TiTaIrNi5 (Pmm2), -1.5% biaxial strain in the (010) plane / DFT (r2SCAN) / E_strain: 7.031 meV/atom / average in-plane stress (σxx + σyy)/2 (tensile > 0): -6.277 GPa
monteponite (cadmium monoxide), -4.5% uniaxial strain along [001], other dimensions held / MACE-MPA-0 (machine-learned potential) / E_strain: 18.55 meV/atom / longitudinal stress in uniaxial tension (+) or compression (−): -10.60 GPa
KYbBr3 (Pm-3m), +0.75% biaxial strain in the (111) plane / DFT (PBEsol) (remark: 4f levels left out) / E_strain: 0.329 meV/atom / average in-plane stress (σxx + σyy)/2 (tensile > 0): 0.229 GPa
Cs2SiH6 (Fm-3m), +2% uniaxial strain along [001] / PET-OMAD-S (machine-learned potential) / E_strain: 0.379 meV/atom / longitudinal stress in uniaxial tension (+) or compression (−): 0.387 GPa
SrCd5Bi4 (P-3m1), -1% uniaxial strain along [11-20] / SevenNet-0 (machine-learned potential) (remark: doubtful: the cells may differ in a second way, such as a distortion that only some of them made, so their differences needn't come from the stated change) / E_strain: -1.356 meV/atom / longitudinal stress in uniaxial tension (+) or compression (−): -0.049 GPa
SrZnBiF (P4/nmm), +1.5% biaxial strain in the (001) plane / r2SCAN+SOC / E_strain: 2.583 meV/atom / average in-plane stress (σxx + σyy)/2 (tensile > 0): 1.184 GPa
Ti2Br3ClI2 (Pm), +1.5% shear strain between [001] and [010] / r2SCAN+D3(BJ) / E_strain: 0.123 meV/atom / shear component of the stress tensor: 0.085 GPa
InGaB4As6 (Cm), -2% uniaxial strain along [001] / DFT (PBEsol) / E_strain: 4.211 meV/atom / longitudinal stress in uniaxial tension (+) or compression (−): -3.915 GPa
NiZn2O4 (Imma), -2.25% biaxial strain in the (010) plane / SevenNet-0 (machine-learned potential) / E_strain: 7.374 meV/atom / average in-plane stress (σxx + σyy)/2 (tensile > 0): -4.973 GPa
Ga2TeSe4 (I4/m), +1% uniaxial strain along [001] / PET-MAD-S 1.6 (machine-learned potential) / E_strain: 0.613 meV/atom / longitudinal stress in uniaxial tension (+) or compression (−): 0.726 GPa
NbAs (I41md), +2.25% shear strain between [100] and [001] / MACE-MPA-0 (machine-learned potential) / E_strain: 2.575 meV/atom / shear component of the stress tensor: 2.098 GPa
Fe5Si (P-3m1), -1% biaxial strain in the (0001) plane / DFT (PBEsol) / E_strain: 3.519 meV/atom / average in-plane stress (σxx + σyy)/2 (tensile > 0): -4.794 GPa
Ca3Cu2O4Cl2 (I4/mmm), -2% biaxial strain in the (100) plane / PET-OMat-S (machine-learned potential) / E_strain: 4.338 meV/atom / average in-plane stress (σxx + σyy)/2 (tensile > 0): -2.451 GPa
Rb2CaSe2O8 (R-3m), -2.25% biaxial strain in the (0001) plane / PET-OMat-S (machine-learned potential) / E_strain: 4.386 meV/atom / average in-plane stress (σxx + σyy)/2 (tensile > 0): -1.993 GPa
Al5Sb3Te3 (Pmm2), +1.5% biaxial strain in the (001) plane / DFT (r2SCAN) / E_strain: 3.036 meV/atom / average in-plane stress (σxx + σyy)/2 (tensile > 0): 1.021 GPa
Heusler Co2MnGa, -0.8% uniaxial strain along [110] / MACE-MPA-0 (machine-learned potential) / E_strain: 0.573 meV/atom / longitudinal stress in uniaxial tension (+) or compression (−): -1.922 GPa
CdAl4SbAs3Se (Pm), +0.75% biaxial strain in the (100) plane / PET-OMat-S (machine-learned potential) / E_strain: 1.097 meV/atom / average in-plane stress (σxx + σyy)/2 (tensile > 0): 0.900 GPa
wurtzite InAs (P63mc), +3% uniaxial strain along [0001] / hybrid DFT (HSE06) (remark: doubtful: the result may have an error that comes from the set-up or the analysis) / E_strain: 8.491 meV/atom / longitudinal stress in uniaxial tension (+) or compression (−): 3.505 GPa
Mg2ScNi9 (R-3m), +1% biaxial strain in the (0001) plane / PET-OMat-S (machine-learned potential) / E_strain: 2.203 meV/atom / average in-plane stress (σxx + σyy)/2 (tensile > 0): 2.684 GPa
Au9InSn2 (P-6m2), +3% biaxial strain in the (0001) plane, other dimensions held / DFT (r2SCAN) (remark: doubtful) / E_strain: 18.06 meV/atom
CuFeS2 (I-4), +1.5% uniaxial strain along [001] / SevenNet-0 (machine-learned potential) / E_strain: 0.368 meV/atom / longitudinal stress in uniaxial tension (+) or compression (−): 0.439 GPa
Pb4SSe2Te (C2/m), +1.5% biaxial strain in the (001) plane, other dimensions held / DFT (r2SCAN) / E_strain: 4.941 meV/atom / average in-plane stress (σxx + σyy)/2 (tensile > 0): 1.737 GPa
FeB-type titanium monoboride, +3% uniaxial strain along [100] / SevenNet-l3i5 (machine-learned potential) / E_strain: 7.983 meV/atom / longitudinal stress in uniaxial tension (+) or compression (−): 7.940 GPa
PdIn2Br4Cl2 (I4/mmm), -0.5% uniaxial strain along [001] / DFT (r2SCAN) / E_strain: 0.050 meV/atom / longitudinal stress in uniaxial tension (+) or compression (−): -0.066 GPa
Zr3PtS6Se2 (P3m1), -3% biaxial strain in the (0001) plane / MACE-MPA-0+D3(BJ) (machine-learned potential) / E_strain: 21.12 meV/atom / average in-plane stress (σxx + σyy)/2 (tensile > 0): -5.376 GPa
Cu2ZnO4 (I4_1/a), -1.2% biaxial strain in the (001) plane / DFT (PBEsol) / E_strain: 2.592 meV/atom / average in-plane stress (σxx + σyy)/2 (tensile > 0): -3.349 GPa
CaMgGe (P-62m), +2.4% uniaxial strain along [0001], other dimensions held / DFT (PBEsol) / E_strain: 3.811 meV/atom / longitudinal stress in uniaxial tension (+) or compression (−): 2.273 GPa
C10H10Br2N2Pd (C2/m), -1% biaxial strain in the (100) plane / r2SCAN+rVV10 / E_strain: 0.195 meV/atom / average in-plane stress (σxx + σyy)/2 (tensile > 0): -0.249 GPa
Be2BO3H (R-3c), +1.5% biaxial strain in the (0001) plane / PET-OMat-S+D3(BJ) (machine-learned potential) / E_strain: 5.569 meV/atom / average in-plane stress (σxx + σyy)/2 (tensile > 0): 6.087 GPa
Ir2SbAsS2 (P2_1), +4.5% shear strain between [100] and [010] / DFT (PBEsol) / E_strain: 9.432 meV/atom / shear component of the stress tensor: 3.889 GPa
manganese aluminum (Pm-3m), +2.4% biaxial strain in the (001) plane / SevenNet-l3i5 (machine-learned potential) / E_strain: 2.645 meV/atom / average in-plane stress (σxx + σyy)/2 (tensile > 0): 1.438 GPa
Al2Se3S2 (Cm), +1% uniaxial strain along [010] / PET-OMAD-S+D3(BJ) (machine-learned potential) / E_strain: 0.751 meV/atom / longitudinal stress in uniaxial tension (+) or compression (−): 1.147 GPa